Simulation summary

the reaction CH3C(CH2)N* → CH2C(CH2)N* + H* on Ni/Si-terminated NiSi(010) (axes b < a < c) / harmonic transition-state theory on r2SCAN+rVV10//rev-vdW-DF2 (remark: the same calculation in rev-vdW-DF2 missed its lab check on barriers) / log10 of the forward rate constant in s⁻¹ (200 °C): 6.7 / log10 of the forward rate constant in s⁻¹ (300 °C): 7.7 / log10 of the forward rate constant in s⁻¹ (400 °C): 8.4 / log10 of the backward rate constant in s⁻¹ (300 °C, per site at unit coverages): 5.2
wurtzite GaN [P63mc], Be on Ga's site next to Mn on Ga's site, charge -1, spin 2, about Cs symmetry, nucleus: Ga with 4 N at 1.93 to 1.97 Å, 3.13 Å from the atom with the most spin, mean of 2 alike / PBEsol on HSE06 geometries / quadrupole coupling eQVzz/h of ⁶⁹Ga: -9.41 MHz / net spin on the atom (in its Voronoi cell): 0.017 electrons
oxygen vacancy (V_O) in the vicinity of the GeO$_{2}$/Ge(001) interface, 0.6 Å into the amorphous GeO2 from interface 1, total charge 0, reaction: among the atoms of Ge-Ge + NH3, a step that breaks N-H and forms Ge-H / r2SCAN+rVV10 (remark: one path at one site in one model; an end point may not be fully relaxed; the path dips below its start; not checked against measurements) / energy of the initial state relative to the neutral site alone and NH3 in the gas: -0.87 eV
gas-phase abstraction Co(N,N,N',N'-tetramethylethylenediamine)Cl$_{2}$ + NH$_{2}$ → Co(CH$_{3}$N(CH$_{3}$)CH$_{2}$CHN(CH$_{3}$)CH$_{3}$)Cl$_{2}$ + NH$_{3}$, tmeda: tetramethylethylenediamine / PW6B95-D3(BJ)//ωB97X-D3(BJ) (remark: the same calculation in ωB97M-V missed its lab check on activation energies; spin-contaminated) / activation enthalpy at 298 K (from separated reactants, triplet path): -17.2 kJ/mol